DFT results

## LaPdGa2 in Cmcm, #63
r2SCAN results
density: 7.74 g/cm³
energy above competing phases: 55 meV/atom
cohesive energy: 4.22 eV/atom
states at Fermi level: 0.47 per eV per atom

## La4Y7Mg7Cu2 in P4mm, #99
r2SCAN results
density: 4.40 g/cm³
energy above competing phases: 28 meV/atom
cohesive energy: 3.32 eV/atom
states at Fermi level: 0.81 per eV per atom

## RbTaNiAs2 in I-4m2, #119
r²SCAN+rVV10 results
density: 6.90 g/cm³
energy above competing phases: -17 meV/atom
cohesive energy: 4.60 eV/atom

## Tl4SiS4 in P-42_1c, #114
PBE results
density: 5.72 g/cm³
energy above competing phases: 14 meV/atom
cohesive energy: 3.29 eV/atom
lab value: Tl4SiS4 (monoclinic): density = 6.59 g/cm³ (calculated from lattice parameters, X-ray)

## URe2C2 in P-3m1
r2SCAN results
density: 16.78 g/cm³
cohesive energy: 7.24 eV/atom
states at Fermi level: 0.622 per eV per atom

## Cs2Ba2Cu3F12 in C2/m, #12
PBE results
density: 4.89 g/cm³
energy above competing phases: 21 meV/atom
cohesive energy: 4.11 eV/atom

## ScZrSiP in Pmmn, #59
r2SCAN results
density: 4.41 g/cm³
cohesive energy: 5.73 eV/atom
states at Fermi level: 0.405 per eV per atom

## W3Os in Pm-3n, #223
PBE results
density: 19.49 g/cm³
energy above competing phases: 70 meV/atom
cohesive energy: 8.35 eV/atom
states at Fermi level: 0.96 per eV per atom
lab value: W3Os (phase not stated): density = 19.9 g/cm³ (approximate)

## VCrGeC in P6_3mc, #186, nonmagnetic calculation
r2SCAN results
density: 6.87 g/cm³
cohesive energy: 5.14 eV/atom
states at Fermi level: 0.81 per eV per atom

## Tl2CoF4 in I4/mmm, #139
r2SCAN results
density: 7.69 g/cm³
energy above competing phases: -4 meV/atom
cohesive energy: 3.84 eV/atom

## Sr2InNbO6 in P21/c
r2SCAN results
density: 5.92 g/cm³
energy above competing phases: -33 meV/atom
cohesive energy: 5.85 eV/atom

## TiOs3SiB in P-62m
r2SCAN results
density: 14.53 g/cm³
energy above competing phases: 74 meV/atom
cohesive energy: 7.15 eV/atom
states at Fermi level: 0.38 per eV per atom